Simulation summary

Calculations on the Co2InSb (100) surface [#4] (9.9-Å-thick slab) with PBEsol yield a DOS within ~0.2 eV of E_F of 1.048 states/eV per atom, a spin polarization near E_F of -50.74 % and a max. atomic spin moment m_s of 1.079 Bohr magnetons.

With PET-OMat-S (machine-learned potential), we obtain for the CoPd (100) surface [#59] (9.2-Å-thick slab) a surface energy of 1.76 J/m2.

With r2SCAN, we obtain for the Ru3Co (001) surface [#12] (9.1-Å-thick slab) a calculated E_g of 0.00 eV.

With r2SCAN, we obtain for Cs3RbH4 [#221] a calculated E_g of 2.20 eV.

Calculations on the wurtzite zinc selenide (11-20) surface (6.1-Å-thick slab) with LDA yield a CBM depth below vacuum of 3.61 eV. In experiments on ZnSe (F-43m), the electron affinity is 4.09 eV (300 K).

With HSE06, we obtain for the Pb3S2Se (11-20) surface [#164] (4.3-Å-thick slab) a calculated E_g of 2.37 eV.

Calculations on Br substituting for S in wurtzite ZnS [P63mc] (under -0.5% of biaxial strain in the (0001) plane, 25% Br) with PBE (remark: doubtful) yield a cell spin magnetic moment of 0.105 Bohr magnetons and a max. atomic spin moment m_s of 0.030 Bohr magnetons.

Calculations on a Br atom occupying a Se lattice site in MgCdSSe [#160] (25% Br doping) with LDA yield a calculated widest gap in the density of states around E_F of 1.400 eV and a calculated energy gap between occupied and unoccupied states of 0.000 eV.

Calculations on W2MoSi6 [#71] with r2SCAN (remark: doubtful) yield a DOS within ~0.2 eV of E_F of 0.072 states/eV per atom.

Calculations on the θ-Al2Cu (101) surface [#140] (7.6-Å-thick slab) with LDA yield a work function of 4.64 eV.

With GFN1-xTB (tight binding), we obtain for Ag4Br3Cl [#215] a V/N of 30.6 Å³ per atom.

With PET-OMat-S+D3(BJ) (machine-learned potential), we obtain for Sn3S5Se [#146] a Hill shear modulus of 16.23 GPa, a Young's modulus (Voigt–Reuss–Hill average) of 40.70 GPa, an elastic stiffness constant C11 of 123.2 GPa, an elastic stiffness constant C12 of 33.61 GPa, an elastic stiffness constant C13 of 12.50 GPa and an elastic stiffness constant C33 of 13.20 GPa.